DFT results

Compound & Symmetry & System & Functional & Result \\
\hline
Zn2Cl3Br & P-6m2 & - & GGA-PBE & frequency of the lowest Γ-point optical mode (negative values denote imaginary frequencies) -25.77 cm⁻¹ \\
CdI2-type SnSe2 & - & - & DFT-LDA & frequency of the lowest Γ-point optical mode (negative values denote imaginary frequencies) 127.3 cm⁻¹ \\
Al5PAs3Sb & R3m & - & GGA-PBEsol & frequency of the lowest Γ-point optical mode (negative values denote imaginary frequencies) 43.10 cm⁻¹ \\
rubidium potassium mercury oxide RbKHgO2 & I4mm & uniaxial [001] strain of -1.2% & GGA-PBE & frequency of the lowest Γ-point optical mode (negative values denote imaginary frequencies) 60.25 cm⁻¹; average ε_∞ 3.025; n_∞ (orientational average) 1.739; Δn (n_e − n_o) 0.236 \\
In2PSb & P3m1 & - & MACE-MPA-0 (machine-learned potential) & frequency of the lowest Γ-point optical mode (negative values denote imaginary frequencies) 45.98 cm⁻¹ \\
lead ruthenium niobium oxide Pb2RuNbO6 & I4/m & - & MACE-MPA-0 (machine-learned potential) & frequency of the lowest Γ-point optical mode (negative values denote imaginary frequencies) -51.15 cm⁻¹ \\
copper gold telluride CuAuTe2 & R-3m & same cell size and shape as CuSbTe2 & PET-OMat-S (machine-learned potential) & frequency of the lowest Γ-point optical mode (negative values denote imaginary frequencies) -86.46 cm⁻¹ \\
In3GaSe3S & P3m1 & under biaxial strain of -1.2% in the (0001) plane & PET-OMat-S+D3(BJ) (machine-learned potential) & frequency of the lowest Γ-point optical mode (negative values denote imaginary frequencies) 18.77 cm⁻¹ \\
ScCuOTe & Pmm2 & +3% biaxial strain in the (001) plane, other dimensions held & SevenNet-l3i5 (machine-learned potential) & frequency of the lowest Γ-point optical mode (negative values denote imaginary frequencies) 52.60 cm⁻¹ \\
indium gallium selenide InGaSe2 & R3m & uniaxial [1-100] strain of +1.5% & DFT-LDA & frequency of the lowest Γ-point optical mode (negative values denote imaginary frequencies) 46.80 cm⁻¹ \\
Sc2InAlN4 & R-3m & - & GGA-PBEsol & frequency of the lowest Γ-point optical mode (negative values denote imaginary frequencies) 118.0 cm⁻¹; average ε_∞ 8.498; n_∞ (orientational average) 2.915; Δn (n_e − n_o) -0.033 \\
L12 PdCu3 & Pm-3m & - & RPBE & frequency of the lowest Γ-point optical mode (negative values denote imaginary frequencies) 144.5 cm⁻¹ \\
HfZrIn & Ima2 & - & PET-OMAD-S (machine-learned potential) & frequency of the lowest Γ-point optical mode (negative values denote imaginary frequencies) 55.34 cm⁻¹ \\
InSbSTe2 & R3m & - & PET-OMat-S (machine-learned potential) & frequency of the lowest Γ-point optical mode (negative values denote imaginary frequencies) 24.59 cm⁻¹ \\
Hg2STe & R3m & same cell size and shape as Cd2STe & GGA-PBEsol & frequency of the lowest Γ-point optical mode (negative values denote imaginary frequencies) 17.03 cm⁻¹ \\
Eu2SeTe & P4/mmm & - & PET-OMat-S (machine-learned potential) & frequency of the lowest Γ-point optical mode (negative values denote imaginary frequencies) 48.63 cm⁻¹ \\
tin oxide SnO2 & P42/mnm & same cell size and shape as PbO2 & r2SCAN meta-GGA & frequency of the lowest Γ-point optical mode (negative values denote imaginary frequencies) 132.4 cm⁻¹ \\
scandium indium nitride ScInN2 & Pmmn & - & PET-MAD-S 1.6 (machine-learned potential) & frequency of the lowest Γ-point optical mode (negative values denote imaginary frequencies) 120.5 cm⁻¹ \\
TiSiO4 & Cmmm & - & RPBE+U & frequency of the lowest Γ-point optical mode (negative values denote imaginary frequencies) 174.1 cm⁻¹ \\
scandium gallium nitride Sc2GaN3 & P-3m1 & - & GGA-PBEsol & frequency of the lowest Γ-point optical mode (negative values denote imaginary frequencies) 119.3 cm⁻¹; average ε_∞ 9.711; n_∞ (orientational average) 3.116 \\
NbSiC2 & P3m1 & - & GGA-PBEsol & frequency of the lowest Γ-point optical mode (negative values denote imaginary frequencies) 82.41 cm⁻¹ \\
wurtzite InSb & - & under biaxial strain of +3.6% in the (11-20) plane & PET-OMAD-S+D3(BJ) (machine-learned potential) & frequency of the lowest Γ-point optical mode (negative values denote imaginary frequencies) 29.42 cm⁻¹ \\
GeZrO3 & Amm2 & - & GGA-PBEsol & frequency of the lowest Γ-point optical mode (negative values denote imaginary frequencies) -227.5 cm⁻¹ \\
A15 Zr3Au & - & - & PET-OMat-S (machine-learned potential) & frequency of the lowest Γ-point optical mode (negative values denote imaginary frequencies) 83.13 cm⁻¹ \\